DFT results

Task: estimate the r²SCAN result for the AcO4V (100) surface (P21/c).
Answer: surface energy γ 0.60 J/m²

Task: estimate the r2SCAN+rVV10 result for Ti6ZnSb (Pm-3) (remark: the magnetic order is undecided).
Answer: highest magnetic moment on any atom 0.69 μB, saturation magnetic polarisation Js 0.10 T, abs(P(EF)) 10 % and E(lowest non-FM order) − E(FM) -7 meV per magnetic atom

Task: estimate the derived from HSE06, and from the study of self-trapping (r2SCAN+rVV10, with the carrier's self-interaction removed), with any spin-orbit correction result for H6N4O12 (P-1).
Answer: computed bandgap with any SOC correction, minus the depth of the hole polaron level 1.59 eV

Task: estimate the r²SCAN result for Li2HgSiO4 (Pmn21).
Answer: computed Eg 1.96 eV

Task: estimate the r²SCAN result for AlAsMgS4Zn3 (P1).
Answer: total magnetic moment per atom 0.00 μ_B/atom

Task: estimate the r²SCAN result for LaZrAs2 (R-3m).
Answer: enthalpy of formation -1.55 eV/atom

Task: estimate the r2SCAN+rVV10 result for Na2NiPt2Si3 (P3m1).
Answer: bulk modulus B 40 GPa

Q: What does r2SCAN+rVV10 give for Bi5Cl4I4La3O8 (Pmm2)?
A: The enthalpy of formation is -2.08 eV/atom.